orthorhombic hafnium oxide (No. 29), defect pair of an interstitial hydrogen atom and lanthanum on the hafnium site, charge -2, C1 symmetry, atom: the defect's H, with 2 Hf, 5 O and 1 La as neighbours by r²SCAN -> largest eigenvalue of the on-site force-constant matrix (all other atoms held fixed) 8.01 eV/Å², on-site force constant along the intermediate principal axis (all other atoms fixed) 4.98 eV/Å², lowest eigenvalue of the single-atom Hessian (all other atoms frozen) 4.67 eV/Å², harmonic ZPE(H) − ZPE(D) 67 meV
4H-silicon carbide, defect pair of vanadium on the silicon site and sulfur on the carbon site, 4H polytype, charge 0, Cs but nearly C3v symmetry, atom: the defect's S, with 3 Si and 1 V as neighbours by r²SCAN -> largest eigenvalue of the on-site force-constant matrix (all other atoms held fixed) 19.6 eV/Å², on-site force constant along the intermediate principal axis (all other atoms fixed) 19.3 eV/Å², lowest eigenvalue of the single-atom Hessian (all other atoms frozen) 18.2 eV/Å²
HZO (No. 7), defect pair of silicon on the hafnium site and carbon on the oxygen site, polar orthorhombic phase, Hf and Zr in alternate (001) planes, charge +2, at a 4-fold site of O, C1 symmetry, atom: the defect's C, with 2 O, 1 Si and 2 Zr as neighbours by r²SCAN -> largest eigenvalue of the on-site force-constant matrix (all other atoms held fixed) 34.1 eV/Å², on-site force constant along the intermediate principal axis (all other atoms fixed) 20.8 eV/Å², lowest eigenvalue of the single-atom Hessian (all other atoms frozen) 16.3 eV/Å²
zinc-blende GaP (F-43m), Te on P's site next to interstitial H, charge 0, C3v symmetry, atom: the defect's H, with 1 Ga as neighbours by r²SCAN (remark: the cell may be too small) -> largest eigenvalue of the on-site force-constant matrix (all other atoms held fixed) 10.4 eV/Å², on-site force constant along the intermediate principal axis (all other atoms fixed) 2.40 eV/Å², lowest eigenvalue of the single-atom Hessian (all other atoms frozen) 2.40 eV/Å², harmonic ZPE(H) − ZPE(D) 59 meV
diamond-cubic Ge (Fd-3m), interstitial F next to interstitial O, at the measured lattice, charge -1, Cs symmetry, atom: the defect's F, with 4 Ge and 1 O as neighbours by r²SCAN (remark: the cell may be too small) -> largest eigenvalue of the on-site force-constant matrix (all other atoms held fixed) 3.59 eV/Å², on-site force constant along the intermediate principal axis (all other atoms fixed) 3.11 eV/Å², lowest eigenvalue of the single-atom Hessian (all other atoms frozen) 2.17 eV/Å²
rhombohedral LaAlO3 (R-3c), Hf on Al's site next to N on O's site, charge +2, C1 symmetry, atom: the defect's N, with 1 O, 1 Al, 1 Hf and 3 La as neighbours by r²SCAN -> largest eigenvalue of the on-site force-constant matrix (all other atoms held fixed) 32.6 eV/Å², on-site force constant along the intermediate principal axis (all other atoms fixed) 12.3 eV/Å², lowest eigenvalue of the single-atom Hessian (all other atoms frozen) 9.60 eV/Å²
2H-tungsten diselenide, defect pair of chlorine on the selenium site and chlorine on the selenium site, 2H polytype, at the measured lattice, charge 0, D3h symmetry, atom: one of the defect's two Cl, with 3 W as neighbours by r²SCAN (remark: the structure may be metastable in r2SCAN) -> largest eigenvalue of the on-site force-constant matrix (all other atoms held fixed) 7.53 eV/Å², on-site force constant along the intermediate principal axis (all other atoms fixed) 5.63 eV/Å², lowest eigenvalue of the single-atom Hessian (all other atoms frozen) 5.47 eV/Å²
zinc-blende cadmium telluride, defect pair of phosphorus on the tellurium site and phosphorus on the tellurium site, charge +2, C1 symmetry, atom: the other of the defect's two P, with 1 P, 2 Cd and 1 Te as neighbours by r²SCAN -> largest eigenvalue of the on-site force-constant matrix (all other atoms held fixed) 13.0 eV/Å², on-site force constant along the intermediate principal axis (all other atoms fixed) 8.78 eV/Å², lowest eigenvalue of the single-atom Hessian (all other atoms frozen) 6.12 eV/Å²
c-boron arsenide, defect pair of an interstitial hydrogen atom and a boron vacancy, charge 0, C3v symmetry, atom: the defect's H, with 1 As as neighbours by r²SCAN -> largest eigenvalue of the on-site force-constant matrix (all other atoms held fixed) 16.7 eV/Å², on-site force constant along the intermediate principal axis (all other atoms fixed) 1.18 eV/Å², lowest eigenvalue of the single-atom Hessian (all other atoms frozen) 1.17 eV/Å², harmonic ZPE(H) − ZPE(D) 58 meV
rock-salt magnesium oxide, defect pair of scandium on the magnesium site and boron on the magnesium site, charge -1, Cs symmetry, atom: the defect's B, with 1 O, 2 Mg and 1 Sc as neighbours by r²SCAN -> largest eigenvalue of the on-site force-constant matrix (all other atoms held fixed) 27.8 eV/Å², on-site force constant along the intermediate principal axis (all other atoms fixed) 12.1 eV/Å², lowest eigenvalue of the single-atom Hessian (all other atoms frozen) 9.06 eV/Å²
cubic Y2O3 (Ia-3), Al on Y's site next to interstitial O, charge +2, C1 symmetry, atom: the defect's Al, with 5 O as neighbours by r²SCAN -> largest eigenvalue of the on-site force-constant matrix (all other atoms held fixed) 25.1 eV/Å², on-site force constant along the intermediate principal axis (all other atoms fixed) 18.5 eV/Å², lowest eigenvalue of the single-atom Hessian (all other atoms frozen) 13.6 eV/Å²
baddeleyite (zirconia), defect pair of niobium on the zirconium site and carbon on the oxygen site, charge -2, at a 4-fold site of O, C1 symmetry, atom: the defect's C, with 1 Nb, 3 Zr and 2 O as neighbours by r²SCAN -> largest eigenvalue of the on-site force-constant matrix (all other atoms held fixed) 25.1 eV/Å², on-site force constant along the intermediate principal axis (all other atoms fixed) 16.6 eV/Å², lowest eigenvalue of the single-atom Hessian (all other atoms frozen) 13.0 eV/Å²
zinc-blende GaAs (F-43m), F on As's site, charge +2, C2v symmetry, atom: the defect's F, with 2 Ga as neighbours by r²SCAN -> largest eigenvalue of the on-site force-constant matrix (all other atoms held fixed) 3.44 eV/Å², on-site force constant along the intermediate principal axis (all other atoms fixed) 2.94 eV/Å², lowest eigenvalue of the single-atom Hessian (all other atoms frozen) 1.72 eV/Å²
sphalerite zinc selenide, defect pair of nitrogen on the selenium site and indium on the zinc site, charge 0, C3v symmetry, atom: the defect's N, with 3 Zn and 1 In as neighbours by r²SCAN -> largest eigenvalue of the on-site force-constant matrix (all other atoms held fixed) 14.4 eV/Å², on-site force constant along the intermediate principal axis (all other atoms fixed) 12.6 eV/Å², lowest eigenvalue of the single-atom Hessian (all other atoms frozen) 12.6 eV/Å²
cubic diamond (carbon), defect pair of substitutional oxygen and substitutional oxygen, charge +1, Cs symmetry, atom: the defect's O with the longer distance to its nearest C, with 3 C as neighbours by r²SCAN -> largest eigenvalue of the on-site force-constant matrix (all other atoms held fixed) 30.6 eV/Å², on-site force constant along the intermediate principal axis (all other atoms fixed) 30.0 eV/Å², lowest eigenvalue of the single-atom Hessian (all other atoms frozen) 23.8 eV/Å²
cubic Sc2O3 (Ia-3), vacancy of Sc next to interstitial H, charge -2, C1 symmetry, atom: the defect's H, with 1 O as neighbours by r²SCAN -> largest eigenvalue of the on-site force-constant matrix (all other atoms held fixed) 40.4 eV/Å², on-site force constant along the intermediate principal axis (all other atoms fixed) 3.02 eV/Å², lowest eigenvalue of the single-atom Hessian (all other atoms frozen) 1.75 eV/Å², harmonic ZPE(H) − ZPE(D) 86 meV
cubic indium oxide, defect pair of zinc on the indium site and nitrogen on the oxygen site, charge -1, C1 symmetry, atom: the defect's N, with 3 In and 1 Zn as neighbours by r²SCAN -> largest eigenvalue of the on-site force-constant matrix (all other atoms held fixed) 21.4 eV/Å², on-site force constant along the intermediate principal axis (all other atoms fixed) 12.0 eV/Å², lowest eigenvalue of the single-atom Hessian (all other atoms frozen) 4.57 eV/Å²
rutile tin dioxide, defect pair of nitrogen on the oxygen site and nitrogen on the oxygen site, charge +2, C1 symmetry, atom: the other of the defect's two N, with 1 N and 2 Sn as neighbours by r²SCAN -> largest eigenvalue of the on-site force-constant matrix (all other atoms held fixed) 45.8 eV/Å², on-site force constant along the intermediate principal axis (all other atoms fixed) 14.3 eV/Å², lowest eigenvalue of the single-atom Hessian (all other atoms frozen) 7.31 eV/Å²
hexagonal lanthanum oxide, defect pair of zirconium on the lanthanum site and nitrogen on the oxygen site, charge 0, at a 4-fold site of O, C3v symmetry, atom: the defect's N, with 1 Zr, 3 La and 3 O as neighbours by r²SCAN -> largest eigenvalue of the on-site force-constant matrix (all other atoms held fixed) 21.8 eV/Å², on-site force constant along the intermediate principal axis (all other atoms fixed) 12.1 eV/Å², lowest eigenvalue of the single-atom Hessian (all other atoms frozen) 12.1 eV/Å²
wurtzite aluminum nitride, defect pair of a nitrogen vacancy and beryllium on the aluminum site, charge +1, Cs symmetry, atom: the defect's Be, with 3 N as neighbours by r²SCAN -> largest eigenvalue of the on-site force-constant matrix (all other atoms held fixed) 15.0 eV/Å², on-site force constant along the intermediate principal axis (all other atoms fixed) 14.1 eV/Å², lowest eigenvalue of the single-atom Hessian (all other atoms frozen) 9.07 eV/Å²